Relaxed structures from a DFT study of a recoiling Al atom in AlF3; α-AlF3 structure, bonded to 6 F, 176-atom cell at 0 K, 40° from pointing at a bonded neighbour, on a line that passes 1.1 Å from the F atom 1.4 Å ahead

They can include metastable forms, forms that only their symmetry keeps from distorting, and reference structures, such as a clean host or a free molecule. Many lattices were held, and may come from another functional. Learned potentials proposed many of the starting structures, and made any amorphous part.

A supercell after a recoil (44 Al and 132 F atoms), relaxed in r2SCAN:
176
Lattice="-7.2661 9.7886 4.1584 -4.8441 -11.1869 4.1584 2.422 4.1951 12.4751" pbc="T T T"
F -0.797 -0.862 1.062
Al -2.212 -1.107 2.122
F -3.636 -6.523 3.044
F -2.199 -4.095 2.988
F -3.653 -1.614 3.05
F -1.102 -2.103 3.089
F -4.208 4.344 3.058
F -1.782 0.215 3.191
F -3.63 1.859 3.193
F -1.15 2.574 3.267
Al -4.651 -2.713 4.121
Al -4.618 5.747 4.109
Al -2.22 1.539 4.288
F -7.981 5.227 5.002
F -2.558 -5.473 5.07
F -3.188 -3.027 5.059
F -7.413 2.845 5.12
F -5.565 4.608 5.121
F -3.183 5.452 5.146
F -5.105 7.127 5.142
F -5.078 -9.607 5.229
F -5.632 -3.798 5.161
F -5.052 -1.339 5.204
F -5.578 1.098 5.166
F -2.581 3.003 5.21
F -5.69 -7.187 5.267
F -3.201 0.387 5.284
F -0.894 1.095 5.477
Al -2.093 -4.045 6.129
Al -7.043 -4.049 6.225
Al -6.928 4.217 6.181
Al -2.147 4.441 6.213
Al -4.631 -8.197 6.304
Al -4.633 0.001 6.323
F -3.558 -4.455 7.048
F -1.573 -2.768 7.093
F -8.332 3.72 7.141
F -6.635 5.723 7.122
F -8.518 -4.345 7.229
F -6.628 -2.605 7.207
F -8.562 -1.024 7.239
F -6.203 -0.115 7.185
F 0.789 1.558 7.222
F -5.959 3.16 7.178
F -1.132 3.282 7.19
F -3.595 3.997 7.216
F -4.243 -6.804 7.34
F -9.101 1.43 7.286
F -4.142 1.466 7.268
F -1.757 5.746 7.312
F -3.71 7.371 7.264
F -6.02 8.231 7.278
F -6.026 -4.984 7.366
F -3.898 -1.162 7.503
F -0.451 -0.326 8.248
Al -4.585 2.896 8.245
Al 0.312 3.041 8.186
Al -4.493 -5.21 8.328
Al -11.915 -1.21 8.346
Al -7.101 -1.247 8.273
Al -9.466 2.886 8.275
Al -7.006 7.136 8.286
F -4.483 -3.5 9.037
F -5.623 -1.336 9.25
F -7.941 5.959 9.186
F -3.054 -5.703 9.279
F -8.026 -2.375 9.317
F -10.462 -1.58 9.345
F -7.606 0.135 9.296
F -5.58 1.798 9.299
F -0.626 1.85 9.256
F -8.018 2.574 9.305
F -3.145 2.734 9.303
F -5.09 4.291 9.258
F -0.215 4.299 9.318
F -3.162 5.982 9.313
F -5.566 6.782 9.296
F -5.675 10.259 9.255
F -5.537 -6.227 9.425
Al -3.877 -1.731 9.352
F -3.201 0.255 9.379
F -10.506 1.905 9.355
F -7.487 8.499 9.427
F -2.234 -2.098 9.544
Al 0.058 0.24 9.825
Al -7.051 1.482 10.325
Al -4.591 5.663 10.309
Al -9.433 -2.674 10.381
Al -2.577 1.518 10.408
Al -6.944 9.861 10.44
F -1.335 0.398 10.956
F -4.122 -1.218 11.161
F -5.826 8.724 11.187
F -3.582 -7.089 11.337
F -6.493 2.847 11.342
F -8.42 4.487 11.271
F -3.571 -3.982 11.402
F -8.993 -1.26 11.404
F -6.143 0.343 11.369
F -10.865 0.47 11.394
F -8.457 1.232 11.425
F -1.814 2.821 11.41
F -3.663 4.536 11.381
F -1.259 5.327 11.388
F -6.031 5.363 11.356
F -4.066 6.997 11.42
F -1.103 -3.106 11.516
F -6.237 -2.86 11.495
F 1.156 4.613 11.469
F -3.82 1.307 11.575
F -3.604 9.595 11.566
Al -7.033 4.227 12.325
Al -2.264 -4.194 12.417
Al -7.028 -3.99 12.444
Al -4.745 -0.047 12.381
Al -9.449 0.137 12.434
Al -2.245 4.277 12.441
Al -4.6 8.362 12.393
F -0.969 -1.027 13.346
F -5.777 7.302 13.286
F -3.321 -0.367 13.398
F -0.19 1.684 13.409
F -7.967 3.121 13.398
F -5.615 3.962 13.431
F -7.598 5.582 13.401
F -5.321 9.852 13.399
F -5.515 12.455 13.402
F -2.723 -2.814 13.526
F -5.69 -1.096 13.46
F -8.085 -0.226 13.546
F -5.152 1.389 13.542
F -9.92 1.536 13.469
F -3.208 3.165 13.479
F -0.805 4.065 13.515
F -2.687 5.677 13.509
F -0.831 7.368 13.527
F -3.16 -5.286 13.561
F -5.615 -4.371 13.552
F -7.642 -2.738 13.629
F -3.325 8.141 13.592
Al 0.171 0.1 13.849
Al -4.642 -5.476 14.539
Al -2.395 -1.413 14.517
Al -4.674 2.842 14.485
Al -9.393 2.938 14.46
Al -7.122 6.827 14.47
Al -4.582 11.396 14.521
Al -7.084 -1.333 14.558
Al -2.224 7.064 14.581
F -6.959 8.528 14.88
F -6.197 10.939 15.209
F -2.071 0.11 15.416
F -8.487 1.757 15.523
F -6.111 2.615 15.544
F -4.205 4.27 15.517
F -5.985 6.023 15.514
F -3.707 10.227 15.538
F -4.215 -4.122 15.647
F -6.112 -2.409 15.638
F -3.744 -1.67 15.605
F -6.578 0.085 15.552
F -3.695 1.863 15.61
F -8.849 4.216 15.568
F -3.615 6.738 15.612
F -4.251 12.698 15.634
Al -7.051 1.491 16.564
Al -4.581 5.605 16.622
Al -4.689 -2.724 16.68
F -8.037 0.358 17.621
F -5.627 1.185 17.616
F -7.544 2.842 17.647
F -5.651 4.582 17.628
F -5.091 -1.31 17.729
F -8.071 5.341 17.667
Al -7.097 4.263 18.674
F -8.54 3.977 19.718

A supercell after a recoil (44 Al and 132 F atoms), relaxed in r2SCAN:
176
Lattice="-7.2661 9.7886 4.1584 -4.8441 -11.1869 4.1584 2.422 4.1951 12.4751" pbc="T T T"
F -0.805 -0.99 1.023
Al -2.249 -1.325 2.04
F -3.688 -6.561 3.053
F -1.284 -2.404 3.108
F -3.695 -1.641 3.059
F -1.841 0.052 3.137
F -1.281 2.486 3.053
F -4.187 4.296 3.146
F -3.693 1.792 3.159
Al -4.675 -2.681 4.147
Al -2.236 1.477 4.17
Al -4.645 5.712 4.156
F -2.519 -5.423 5.011
F -5.099 -9.704 5.149
F -7.522 2.948 5.142
F -5.637 -7.215 5.186
F -5.644 -3.764 5.21
F -3.243 -2.967 5.198
F -5.105 -1.237 5.153
F -0.799 1.18 5.215
F -5.604 1.281 5.206
F -2.598 2.938 5.173
F -5.648 4.661 5.224
F -3.214 5.405 5.191
F -8.071 5.471 5.192
F -5.103 7.121 5.161
F -3.207 0.442 5.29
Al -4.671 -8.341 6.212
Al -7.089 -4.105 6.227
Al -2.296 -4.124 6.21
Al -4.7 0.149 6.241
Al 0.244 0.112 6.224
Al -7.111 4.35 6.2
Al -2.218 4.329 6.252
F -3.788 -4.814 6.862
F 0.785 1.55 7.134
F -8.552 3.958 7.149
F -8.532 -4.389 7.249
F -6.186 -0.143 7.197
F -9.09 1.489 7.241
F -6.169 3.216 7.237
F -3.715 3.987 7.202
F -6.136 8.205 7.236
F -6.15 -5.185 7.325
F -6.612 -2.68 7.251
F -8.529 -0.978 7.283
F -3.864 -1.043 7.303
F -4.269 1.542 7.32
F -1.228 3.178 7.283
F -6.705 5.699 7.331
F -1.824 5.669 7.319
F -3.756 7.374 7.279
F -4.315 -7.064 7.39
F -1.137 -0.157 7.438
F -2.486 -2.979 7.623
Al -4.632 -5.533 8.245
Al -9.514 2.894 8.235
Al 0.283 2.878 8.245
Al -11.91 -1.316 8.284
Al -7.065 -1.286 8.3
Al -4.758 3.019 8.264
Al -7.099 7.15 8.323
Al -3.85 -2.254 8.619
F -4.623 -3.805 8.861
F -5.408 -1.52 9.136
F -3.171 -5.807 9.248
Al -1.304 -0.126 9.23
F -2.756 0.827 9.216
F -0.477 1.507 9.187
F -10.471 -1.609 9.329
F -8.056 2.56 9.26
F -5.271 4.423 9.274
F -3.258 6.018 9.309
F -5.618 10.16 9.3
F -5.611 -6.401 9.443
F -8.013 -2.371 9.353
F -7.455 0.09 9.363
F -10.499 1.887 9.365
F -5.62 1.856 9.39
F -0.222 4.182 9.353
F -5.665 6.884 9.366
F -7.567 8.554 9.361
F -2.624 -1.479 9.541
F -3.41 2.971 9.456
F -8.09 6.193 9.509
Al -9.48 -2.692 10.385
Al -7.121 1.526 10.38
Al -4.658 5.751 10.351
Al -3.166 1.72 10.666
F -1.14 0.153 11.082
F -3.472 -3.646 11.216
F -3.718 0.04 11.227
F -3.649 -7.164 11.377
F -6.21 -2.949 11.441
F -1.072 -2.94 11.424
F -9.028 -1.293 11.405
F -10.942 0.346 11.391
F -8.573 1.208 11.369
F -6.726 2.956 11.382
F -3.68 4.639 11.43
F 1.206 4.591 11.379
F -8.523 4.665 11.431
F -1.239 5.23 11.376
F -6.068 5.424 11.431
F -4.148 7.118 11.402
F -6.031 8.802 11.423
F -6.194 0.448 11.495
F -1.964 2.688 11.495
F -3.649 9.631 11.455
F -4.393 2.109 11.775
Al -2.266 -4.025 12.339
Al -7.06 -4.018 12.418
Al -9.495 0.094 12.442
Al 0.216 0.083 12.397
Al -7.07 4.346 12.459
Al -2.267 4.29 12.486
Al -4.579 8.481 12.469
Al -4.811 0.328 12.615
F -3.272 -5.14 13.409
F -2.684 -2.621 13.439
F -0.866 -0.901 13.421
F -0.289 1.506 13.39
F -5.533 12.386 13.441
F -5.695 -4.452 13.538
F -5.634 -0.999 13.451
F -8.051 -0.196 13.483
F -9.917 1.5 13.482
F -8.028 3.236 13.49
F -5.639 4.009 13.524
F -0.81 3.952 13.47
F -2.65 5.718 13.5
F -7.472 5.765 13.483
F -0.765 7.391 13.537
F -3.126 8.225 13.5
F -7.513 8.319 13.492
F -5.092 9.857 13.515
F -7.584 -2.7 13.57
F -3.314 -0.07 13.575
F -3.233 3.256 13.611
F -5.411 7.295 13.556
F -5.324 1.505 13.802
Al -4.65 -5.52 14.488
Al -7.076 -1.299 14.53
Al -2.275 -1.264 14.507
Al -9.47 2.927 14.513
Al -4.618 11.278 14.523
Al -4.692 2.968 14.644
Al -6.882 7.052 14.59
Al -2.206 7.104 14.565
F -8.993 4.303 15.538
F -6.096 10.976 15.518
F -4.243 -4.137 15.588
F -6.084 -2.371 15.587
F -3.679 -1.628 15.563
F -6.611 0.123 15.56
F -1.813 0.103 15.59
F -8.492 1.817 15.563
F -3.708 1.829 15.634
F -6.024 5.897 15.591
F -3.655 6.807 15.585
F -3.669 10.18 15.586
F -4.19 12.66 15.582
F -6.107 2.721 15.716
F -4.135 4.322 15.653
F -6.416 8.435 15.672
Al -4.651 -2.718 16.613
Al -7.077 1.504 16.624
Al -4.619 5.718 16.662
F -8.107 5.368 17.628
F -5.084 -1.31 17.664
F -8.021 0.371 17.656
F -5.635 1.182 17.659
F -7.553 2.864 17.703
F -5.625 4.635 17.699
Al -7.107 4.295 18.674
F -8.521 3.985 19.735
